At the LAK on r2SCAN geometries level, an O atom (neighbours Ga at 1.80 Å (which has 4 O), Zn at 1.91 Å (4 O), In at 2.21 Å (5 O); 3.5 Å from the defect) at an O vacancy holding one H (charge -1; as H on metal; the missing O was bonded to 2 In and 1 Ga; nearest metals Ga at 1.5 Å, In at 1.8 Å, In at 2.3 Å, Zn at 3.1 Å and Zn at 3.2 Å) in amorphous InGaZnO4 (cooled at 3 K/ps) (remark: such values missed their lab check; a learned potential made the glass; it may ionize in a larger cell; metals trap two of the electrons, and in HSE06 such forms are almost never as stable as charge +1; the sign means little, as η is near 1) shows a quadrupole coupling C_Q of ¹⁷O of 4.40 MHz and a field-gradient asymmetry η of 0.91.